Q: What does GGA-PBEsol give for Rh₂NiAl₃ (P4/mmm)?
A: The electronic density of states near the Fermi level (within about 0.4 eV) is 0.376 states/eV per atom.

Q: What does LDA give for Hg_Al in Pt₂PdAl (P4/mbm) (substitution level 1/8)?
A: The electronic density of states near the Fermi level (within about 0.4 eV) is 0.593 states/eV per atom.

Q: What does GGA-PBEsol give for Pt substituting for Pd in SrPdIn (Pnma) (1 in 8)?
A: The electronic density of states near the Fermi level (within about 0.4 eV) is 0.521 states/eV per atom.

Q: What does vdW-DF2 give for ordered Sn₀.₆Ge₀.₁Si₀.₃ (R3m) (remark: doubtful)?
A: The electronic density of states near the Fermi level (within about 0.4 eV) is 0.129 states/eV per atom.

Task: estimate the AM05 result for Hg_Au (next to 1 Au, 1 In and 6 Sn) in Au₂InSn₃ (P6̄m2) (substitution level 1/12).
Answer: electronic density of states near the Fermi level (within about 0.4 eV) 0.441 states/eV per atom

Task: estimate the GGA-PBEsol result for V_Ni (q = 0) in Co₄NiCu₃ (R3̄m) (calculated in a cell of 32 atoms).
Answer: electronic density of states near the Fermi level (within about 0.4 eV) 1.084 states/eV per atom, DOS spin polarization near EF -66.15 %, total spin magnetic moment of the cell 26.97 Bohr magnetons and highest spin moment of any atom 1.669 Bohr magnetons

Q: What does HSE give for Sc_Pt in L12 FePt₃ (16.7% Sc doping) (remark: not the ground state)?
A: The electronic density of states near the Fermi level (within about 0.4 eV) is 0.330 states/eV per atom, the DOS spin polarization near EF is -7.97 %, the total spin magnetic moment of the cell is 7.699 Bohr magnetons and the highest spin moment of any atom is 3.497 Bohr magnetons.

Q: What does r2SCAN+SOC give for BaAuAgGe2 (I-4m2)?
A: The electronic density of states near the Fermi level (within about 0.4 eV) is 0.355 states/eV per atom.

Q: What does GGA-PBEsol give for Ag_Ru in RuIr₆Ga (P4/mmm) (substitution level 1/4)?
A: The electronic density of states near the Fermi level (within about 0.4 eV) is 0.812 states/eV per atom.

Q: What does LDA give for C15 PuPt₂?
A: The electronic density of states near the Fermi level (within about 0.4 eV) is 2.242 states/eV per atom, the DOS spin polarization near EF is 80.16 % and the highest spin moment of any atom is 4.925 Bohr magnetons.

Q: What does HISS give for P_C in CV₂ (P3̄m1) (substitution level 1/9)?
A: The electronic density of states near the Fermi level (within about 0.4 eV) is 0.350 states/eV per atom.

Task: estimate the r2SCAN+SOC result for Mo_V in ZrVAg (P4/nmm) (substitution level 1/8).
Answer: electronic density of states near the Fermi level (within about 0.4 eV) 0.835 states/eV per atom

Task: estimate the r2SCAN+SOC result for V_Pd (q = 0) (next to 10 Au and 2 Pd) in Pd₃Au₇ (C2/m) (calculated in a cell of 30 atoms).
Answer: electronic density of states near the Fermi level (within about 0.4 eV) 0.360 states/eV per atom

Q: What does r²SCAN give for Al_Fe (q = 0) (next to 2 Al and 12 Fe) in Fe₈Al (I4/mmm) (calculated in a cell of 27 atoms)?
A: The electronic density of states near the Fermi level (within about 0.4 eV) is 0.631 states/eV per atom, the DOS spin polarization near EF is -42.94 % and the highest spin moment of any atom is 2.790 Bohr magnetons.

Q: What does r2SCAN+SOC give for Au_Ti (q = 0) in Ti₂MoAu (Fm3̄m) (calculated in a cell of 32 atoms)?
A: The electronic density of states near the Fermi level (within about 0.4 eV) is 0.746 states/eV per atom.

Task: estimate the rVV10 result for HfSe₃ (P2₁/m) (remark: doubtful: the average over energy may be far from the value at the Fermi level itself, and can even change the other way).
Answer: electronic density of states near the Fermi level (within about 0.4 eV) 0.141 states/eV per atom

Q: What does r2SCAN+rVV10 give for Co₃GaN (R3̄m)?
A: The electronic density of states near the Fermi level (within about 0.4 eV) is 0.409 states/eV per atom, the DOS spin polarization near EF is -45.64 % and the highest spin moment of any atom is 1.079 Bohr magnetons.

Q: What does vdW-DF-cx give for MgPtSi (Pnma)?
A: The electronic density of states near the Fermi level (within about 0.4 eV) is 0.305 states/eV per atom.

Q: What does HSE give for V_Sc (q = 0) (site 3 of 3) in Sc₅SbTe₅ (P1̄) (calculated in a cell of 33 atoms)?
A: The electronic density of states near the Fermi level (within about 0.4 eV) is 0.256 states/eV per atom.

Q: What does GGA-PBEsol give for Sr2ZnGa4Al3 (P-4m2)?
A: The electronic density of states near the Fermi level (within about 0.4 eV) is 0.251 states/eV per atom.

Task: estimate the rMS-RPBEl result for Oᵢ (q = 0) in CaMg₄Rh (Pmma) (calculated in a cell of 48 atoms).
Answer: electronic density of states near the Fermi level (within about 0.4 eV) 0.500 states/eV per atom

Q: What does r²SCAN give for CoPdSb₂ (P3̄m1)?
A: The electronic density of states near the Fermi level (within about 0.4 eV) is 0.576 states/eV per atom.

Task: estimate the HSE result for Hf_Zr (q = 0) in ordered Hf₁.₅Zr₀.₅NbN₃ (P6̄m2) (calculated in a cell of 48 atoms).
Answer: electronic density of states near the Fermi level (within about 0.4 eV) 0.269 states/eV per atom

Task: estimate the MS1 result for Pt₁₂Pd₃Ga (P4/mmm).
Answer: electronic density of states near the Fermi level (within about 0.4 eV) 1.223 states/eV per atom

Task: estimate the GGA-PBEsol result for TaMo₂W₆ (Imm2).
Answer: electronic density of states near the Fermi level (within about 0.4 eV) 0.425 states/eV per atom and mixing energy relative to TaW₈ and TaMo₈ in the I4/mmm structure -8.641 meV atom⁻¹

Task: estimate the HSE result for V_B (q = 0) in SrRu₂BGe₂ (P4/mmm) (calculated in a cell of 24 atoms).
Answer: electronic density of states near the Fermi level (within about 0.4 eV) 0.176 states/eV per atom

Task: estimate the HSE result for Zr_Y (10-fold site) in Y₃Pd₂ (R3̄) (substitution level 1/18).
Answer: electronic density of states near the Fermi level (within about 0.4 eV) 0.808 states/eV per atom

Q: What does LDA give for HfSn₂S₂Te₃Se (P1)?
A: The electronic density of states near the Fermi level (within about 0.4 eV) is 0.401 states/eV per atom.

Q: What does GGA-PBEsol give for Hᵢ (q = 0) in Ba₅Sr₄ (I4/mmm) (calculated in a cell of 27 atoms)?
A: The electronic density of states near the Fermi level (within about 0.4 eV) is 1.327 states/eV per atom.

Task: estimate the GGA-PBEsol result for the neutral vanadium self-interstitial in VZn₃Ga₃ (R3̄m) (calculated in a cell of 28 atoms).
Answer: electronic density of states near the Fermi level (within about 0.4 eV) 0.403 states/eV per atom

Q: What does r²SCAN give for W_Nb (14-fold site) in Nb₈N (P4₂/mnm) (substitution level 1/32)?
A: The electronic density of states near the Fermi level (within about 0.4 eV) is 0.813 states/eV per atom.

Task: estimate the HSE result for a neutral N vacancy (site 2 of 2) in ScTi5N6 (C2/m) (36-atom cell).
Answer: electronic density of states near the Fermi level (within about 0.4 eV) 0.297 states/eV per atom